DFT results

crystal & symmetry & case & functional & remark & result \\
\hline
Ni & Fm-3m & step along [010] on the (100) surface, unreconstructed, one layer high, from the vicinal (401) surface with terraces 6.9 Å wide, for the Ni atom with 6 neighbours within 2.94 Å & PBEsol & - & outward displacement from the bulk position normal to the vicinal surface -0.11 Å; average relative bond-length change Δd/d$_{bulk}$ -2.7 %; occupied d-band center relative to the Fermi level -1.60 eV; site-resolved magnetic moment 0.78 μ_B \\
CaO (quicklime) & Fm$\bar{3}$m & (211) surface plane, 15.6 Å slab, relaxed in the 1×1 cell, cut between atomic planes 0.98 Å apart, with Ca and O outermost on both sides, for the outermost Ca atom & r2SCAN & - & outward relaxation relative to the bulk-terminated position 0.43 Å; displacement parallel to the surface from the ideal bulk site 2.12 Å; Bader charge 1.43 e; minimum Ca-O distance 2.1 Å \\
MgAl$_2$O$_4$ (magnesium aluminate) & Fd$\bar{3}$m & (311) surface plane, spinel structure, 14.6 Å slab, relaxed in the 1×1 cell, a cut that shares one atomic plane's atoms between the two sides, with O outermost on both sides, on one of the slab's two faces, for the Mg atom 0.49 Å below the outermost atom & r2SCAN & may depend on the slab's thickness & outward relaxation relative to the bulk-terminated position 0.09 Å; displacement parallel to the surface from the ideal bulk site 0.06 Å; Bader charge 1.69 e; minimum Mg-O distance 1.928 Å \\
IrSi (iridium monosilicide) & Pnma & (100) surface plane, MnP-type structure, axes b < a < c, 16.6 Å slab, relaxed in the 1×1 cell, cut between atomic planes 0.76 Å apart, with Si outermost on both sides, for the outermost Si atom & r2SCAN & - & outward relaxation relative to the bulk-terminated position -0.22 Å; displacement parallel to the surface from the ideal bulk site 0.07 Å; Bader charge 1.14 e; minimum Si-Ir distance 2.354 Å \\